Computed values

Q: What does r2SCAN give for FeB-type ThSi (101) (Th-terminated, with Th beneath)?
A: The work function φ is 2.88 eV.

Q: What does r2SCAN give for the (100) surface of NpP (space group Fm-3m) (ending in NpP over NpP)?
A: The work function φ is 3.35 eV.

Q: What does r2SCAN give for PtSi (001) (space group P4/nmm) (Pt-terminated, with Si beneath)?
A: The work function φ is 4.21 eV.
When PtSi (Pnma) is measured, the work function is 4.97 eV.

Q: What does r2SCAN+rVV10 give for the (110) surface of antiperovskite Sr3PbO (space group Pm-3m) (ending in half a plane of Sr over SrPbO)?
A: The work function φ is 1.94 eV.

Q: What does r2SCAN give for Mg2B25 (100) (space group P-4n2) (terminated by 2 B, with 2 B and B beneath)?
A: The work function φ is 4.90 eV.

Task: estimate the r2SCAN result for the (001) surface of Sr2IrSi3 (space group Fmmm) (ending in 2 Si over IrSi).
Answer: work function φ 4.86 eV

Task: estimate the r2SCAN result for WBe22 (110) (space group Fd-3m) (terminated by 2 Be, with 2 Be and 2 Be beneath).
Answer: work function φ 4.38 eV

Q: What does r2SCAN give for Hf2Co3Si4 (001) (space group Pbcn) (terminated by a half layer of Hf, with Si beneath)?
A: The work function φ is 3.76 eV.